With LDA, we obtain for the (010) surface of La3NiSi3 (Imm2) (10.8 Å film) an electronic density of states near the Fermi level (within about 0.2 eV) of 0.981 states/eV per atom. Calculations on antimony substituting for tin (site 3 of 4) in monoclinic ordered Sn0.5Ge0.5Te (Cm, monoclinic) (1 in 12) with r²SCAN yield a computed max. energy gap near E_F of 0.412 eV and a computed energy gap between occupied and unoccupied states of 0.000 eV. With HISS, we obtain for the (001) surface of Ni4Al (I4/m) (3.5 Å film) an electronic density of states near the Fermi level (within about 0.2 eV) of 0.595 states/eV per atom. Calculations on a (100)-oriented orthorhombic La3AuAg3 surface (Imm2, orthorhombic) (9.3 Å film) with HSE03 yield an electronic density of states near the Fermi level (within about 0.2 eV) of 0.695 states/eV per atom. With PBEsol, we obtain for a neutral Sc vacancy (9-fold site) in Sc5Rh2Au (Fmmm) (32-atom cell, from the pure elements) an E_form of 2.3 eV. With PBEsol, we obtain for tetragonal YScIn2N4 (P4mm, tetragonal) a G_VRH of 108.6 GPa, a Young's modulus E in the Hill approximation of 270.9 GPa, an elastic constant C11 of 328.0 GPa, an elastic constant C12 of 72.79 GPa and an elastic constant C13 of 127.1 GPa. With r2SCAN+rVV10, we obtain for Cd substituting for Tl in Tl2ReCl6 (Fm-3m) (1 in 8) (remark: not the ground state; doubtful) a net spin magnetization integrated over the cell of 11 μ_B and a maximum local spin moment of 1.985 μ_B. Calculations on gold substituting for zinc in zinc blende ZnPo (1 in 16) with HSE06 yield a computed max. energy gap near E_F of 0.204 eV and a computed energy gap between occupied and unoccupied states of 0.000 eV. With PET-OMat-S (machine-learned potential), we obtain for a (11-20)-oriented trigonal V2PdAgS4 surface (P-3m1, trigonal) (4.7 Å film) an E_surf of 0.8 J/m². Calculations on a neutral tellurium antisite on the zinc site in tetragonal KLiZnTe2 (I-4m2, tetragonal) (25-atom cell) with DD-RSH-CAM yield a computed max. energy gap near E_F of 1.862 eV and a computed energy gap between occupied and unoccupied states of 1.862 eV. With PET-OMAD-S (machine-learned potential), we obtain for antimony substituting for hafnium in tetragonal Hf2Ge (I4/mcm, tetragonal) (1 in 16) a substitutional energy of 1.4 eV. Calculations on iron substituting for zinc in orthorhombic Zn2InPN4 (Pmn2_1, orthorhombic) (1 in 8) with GAM yield a net spin magnetization integrated over the cell of 4.031 μ_B and a maximum local spin moment of 3.433 μ_B.